Simulation summary

1. SnF(g) + e⁻ → Sn(g) + F⁻(g): CCSD(T)//ωB97X-D3(BJ) (remark: not checked against measurements; an atom's spin-orbit lowering may be too small) thermochemical threshold energy at 0 K 1.55 eV